According to r2SCAN+rVV10, the (110) surface of Al2GaZn (space group P4/mmm) has a surface energy of 1.0 J/m².

According to r2SCAN+rVV10, the (0001) surface of Cs2S (space group P-3m1) has a surface energy of 0.1 J/m².

At the r2SCAN level, the (10-17) surface of Al2LiNa5F12 (space group R3) shows a surface energy of 0.6 J/m².

According to r2SCAN, the (0001) surface of VB3 (space group R-3m) has a surface energy of 3.1 J/m².

At the r2SCAN+U level, the (100) surface of MgNi3O4 (space group I4/mmm) shows a surface energy of 1.1 J/m².

According to r2SCAN, the (010) surface of LaSiSb (space group Cmcm) has a surface energy of 0.8 J/m².

According to PBEsol, the (01-12) surface of Y3N2S (space group P-3m1) has a surface energy of 1.0 J/m².

At the r2SCAN level, the (100) surface of Cu2Co2Hf3Sb4 (space group P-4m2) (no spin) (remark: may be polar) shows a surface energy of 1.5 J/m².

At the r2SCAN level, the (100) surface of YPtSb (space group F-43m) shows a surface energy of 1.2 J/m².

According to r2SCAN, the (112) surface of Ag2AuGe2Si3P6 (space group I-42m) (remark: may be polar) has a surface energy of 1.0 J/m².

At the r2SCAN level, the (111) surface of Pd2Y2O7 (space group Fd-3m) (remark: may be polar) shows a surface energy of 1.6 J/m².

According to r2SCAN, the (211) surface of TaMgBa2O6 (space group Fm-3m) has a surface energy of 1.0 J/m².

According to r2SCAN, the (100) surface of CdAg2GeO4 (space group I-4) (remark: perhaps lowered by a distortion) has a surface energy of 0.6 J/m².

At the PBEsol level, the (021) surface of NbTi2N4 (space group Cmmm) shows a surface energy of 1.3 J/m².

At the r2SCAN level, the (001) surface of AlInLi2 (space group Pmma) shows a surface energy of 0.7 J/m².

At the r2SCAN level, the (10-11) surface of Hf4PtK4O12 (space group P-3m1) (remark: may be polar) shows a surface energy of 1.2 J/m².

According to r2SCAN, the (110) surface of Ti3Cs4SiB4O16 (space group I-42m) has a surface energy of 0.5 J/m².

At the r2SCAN level, the (1-10) surface of CuAl2Si2As5 (space group P1) (remark: may be polar) shows a surface energy of 0.8 J/m².

At the r2SCAN level, the (0001) surface of LaLi6Sb3 (space group R-3m) shows a surface energy of 0.5 J/m².

According to r2SCAN, the (221) surface of Zn3Ta (space group Pm-3m) has a surface energy of 2.3 J/m².

According to r2SCAN, the (11-26) surface of HfBaS3 (space group P63/mmc) has a surface energy of 0.6 J/m².

According to r2SCAN, the (411) surface of CdAs2 (space group I4122) has a surface energy of 0.6 J/m².

At the r2SCAN+rVV10 level, the (114) surface of Sn2HgMgAs4 (space group I-4) shows a surface energy of 0.7 J/m².

At the r2SCAN level, the (10-10) surface of CrN (space group P-6m2) shows a surface energy of 1.9 J/m².